DFT results

* m-ZrO2, arsenic dopant on an oxygen site, oxygen site having 3 zirconium neighbours, mean distance 2.09 Å, excess of spin-up over spin-down worth 0 μB at charge +5 and 1 μB at charge +4, charge +4 relaxed to a metastable form: HSE06 (remark: it has rearranged away from the named sites; one charge is never the lowest (negative U); such values missed their lab check) emission FWHM at 0 K for electron capture in charge state +5 0.47 eV
* 4H-SiC, pair made of a beryllium dopant on a silicon site and a titanium dopant on a silicon site, hk configuration on Si sites, total magnetic moment 1 μ_B for q = -1 and 0 μ_B for q = -2: DD-r2SCAN (remark: such values missed their lab check) emission FWHM at 0 K for electron capture in charge state -1 0.54 eV
* rutile TiO2 (space group P42/mnm), Rh on Ti's site, net spin 2 μB at charge +1 and 1 μB at charge 0, in a metastable form at charge +1 and 0: HSE06 (remark: depends on the cell's size; such values missed their lab check) emission FWHM at 0 K for electron capture in charge state +1 0.47 eV
* beta-Si3N4, pair made of oxygen at an interstitial site and oxygen at an interstitial site, total spin moment of 1 μB in the -1 charge state and 0 μB in the -2 charge state: DD-r2SCAN (remark: such values missed their lab check) emission FWHM at 0 K for electron capture in charge state -1 0.60 eV, PL FWHM (0 K, hole capture, initial charge -2) 0.61 eV
* baddeleyite-type HfO2, pair made of a tungsten dopant on a hafnium site and a vacant oxygen site, on a 3-coordinated O (⟨O–Hf⟩ = 2.08 Å), M = 2 μB (q = +2) and 1 μB (q = +1), metastable structure at q = +2, +1: HSE06 (remark: such values missed their lab check) emission FWHM at 0 K for electron capture in charge state +2 0.45 eV
* corundum (Al2O3), nickel dopant on an aluminum site, total spin moment of 1 μB in the 0 charge state and 2 μB in the -1 charge state: r2SCAN (remark: such values missed their lab check) emission FWHM at 0 K for electron capture in charge state 0 0.75 eV
* wurtzite AlN (space group P63mc), Sb on N's site, net spin 2 μB at charge +2 and 1 μB at charge +1: DD-r2SCAN (remark: the spin is unsure; such values missed their lab check) emission FWHM at 0 K for electron capture in charge state +2 0.52 eV, PL FWHM (0 K, hole capture, initial charge +1) 0.49 eV
* zinc-blende InP (space group F-43m, #216), manganese dopant on an indium site, total spin moment of 4 μB in the 0 charge state and 5 μB in the -1 charge state: DD-r2SCAN (remark: depends on the cell's size; such values missed their lab check) emission FWHM at 0 K for electron capture in charge state 0 0.11 eV, PL FWHM (0 K, hole capture, initial charge -1) 0.09 eV
* alpha-quartz SiO2 (space group P3221), Al on Si's site next to a vacancy of O, net spin 1 μB at charge 0 and 0 μB at charge -1: r2SCAN (remark: one charge is never the lowest (negative U); such values missed their lab check) emission FWHM at 0 K for electron capture in charge state 0 0.77 eV, PL FWHM (0 K, hole capture, initial charge -1) 0.65 eV
* diamond cubic Si, pair made of a substitutional gold atom and a substitutional tin atom, total spin moment of 2 μB in the +1 charge state and 1 μB in the 0 charge state: r2SCAN (remark: the spin is unsure; a lower electronic state was found; such values missed their lab check) emission FWHM at 0 K for electron capture in charge state +1 0.06 eV
* ordered Hf0.5Zr0.5O2 (space group Pc, #7), pair made of a tungsten dopant on a hafnium site and hydrogen at an interstitial site, net magnetization 1 μB (q = +2), 2 μB (q = +1), metastable geometry for q = +1: DD-r2SCAN (remark: the pair isn't bound at some charges; the host also self-traps holes; such values missed their lab check) PL FWHM (0 K, hole capture, initial charge +1) 0.55 eV
* cubic diamond (C), beryllium–vacancy pair, total spin moment of 0 μB in the 0 charge state and 1 μB in the -1 charge state: HISS (remark: such values missed their lab check) PL FWHM (0 K, hole capture, initial charge -1) 0.24 eV